First-principles data

Compound; Space group; System; Method; Result
TiMn₂ Laves phase; -; (0001)-plane biaxial strain: +1%; DFT (PBE); ε_⊥ (normal to the (0001) plane) -0.926 %
tetragonal Sr₂RuNbO₆; I4/m; -; DFT (PBEsol); "density of states N(E) averaged over approximately E_F ± 0.2 eV 0.336 states/eV per atom; DOS spin polarization near E_F -71.04 %; max. atomic spin moment m_s 0.744 Bohr magnetons"